Crystal	Case	Functional	Remark	Segregation energy from the same sort of site in bulk NiAl (negative if bound) at the most stable site [eV]
interstitial H at the Σ3 (112)[1-10] STGB in CsCl-structured NiAl	1.24 solute atoms per nm²	DFT (r2SCAN)	not checked against measurements	-0.36